DFT results

We ran r²SCAN+rVV10 on AgRb2HCl6 [No. 14] and found that its Rb 4p electron count per atom (filled states) is 6.0, its DOS-weighted average of E − E_VBM over occupied Rb 4p states is -8.53 eV, its Ag 4d electron count per atom (filled states) is 9.3, its DOS-weighted average of E − E_VBM over occupied Ag 4d states is -3.91 eV, its H 1s electron count per atom (filled states) is 0.5 and its DOS-weighted average of E − E_VBM over occupied H 1s states is -4.58 eV.
When Pd2AgSn [Fm-3m] is calculated with r2SCAN, the volume-specific absorption cross-section σ_abs/V of a small sphere in H₂O (400–700 nm) is 35 μm²/μm³ and the volume-specific absorption cross-section σ_abs/V of a small sphere in H₂O (700–1350 nm) is 2.4 μm²/μm³.
When CuGdSrSe3 [No. 62] is calculated with r²SCAN+rVV10, the volume per atom is 24.5 Å³/atom.
We ran r2SCAN on Al6CoBa [No. 123] and found that its mean Bader charge on barium atoms is 1.03 e, its mean Bader charge on cobalt atoms is -2.97 e and its mean Bader charge on aluminum atoms is 0.32 e.
We ran r²SCAN+rVV10 on PtBa2Si [No. 160] and found that its spectral width of the hyperbolic regime is 0.00 eV and its mean imaginary part of the interband dielectric function from 800 to 2500 nm is 25.
We ran HSE06 on MnInCl6 [C2] and found that its largest absolute integrated magnetization in any Mn atomic sphere is 3.74 μ_B.
We ran r2SCAN on Ca3Al2Ge2 [Immm] and found that its C44 is 28.2 GPa, its C55 is 39.4 GPa and its C66 is 36.7 GPa.
When Cu13As2 [No. 2] is calculated with r2SCAN, the volume per atom is 12.2 Å³/atom.
We ran r2SCAN on InAu4Ti [No. 47] and found that its spectral width of the hyperbolic regime is 0.00 eV and its mean imaginary part of the interband dielectric function from 800 to 2500 nm is 45.
We ran r2SCAN on Fe3Te4O12 [No. 14] and found that its Curie-Weiss temperature θCW is -264 K.
When GeAsP [C2] is calculated with r²SCAN+rVV10, the C46 is -12.0 GPa.
We ran r²SCAN+rVV10 on C2H8I2N4S2 [No. 15] and found that its mean Bader atomic volume of carbon is 6.5 Å^3, its mean Bader atomic volume of hydrogen is 3.4 Å^3, its mean Bader atomic volume of nitrogen is 15.7 Å^3, its mean Bader atomic volume of sulfur is 27.2 Å^3 and its mean Bader atomic volume of iodine is 46.7 Å^3.